First-principles data

According to DFT (PBEsol), MgCdPb2N4 (I-4) has an energy of formation of 0.32 eV per atom. At the HSE06+D3(BJ) level, Mo1 S4 Se2 W2 (P$\bar{6}$m2) shows an energy of formation of -0.91 eV per atom. At the MACE-MPA-0 (machine-learned potential) level, Cs3 K1 O6 Pb4 (R3) shows an energy of formation of -1.35 eV per atom. At the DFT (PBEsol) level, Ti3C2Ge (P63/mmc) shows an energy of formation of -0.95 eV per atom.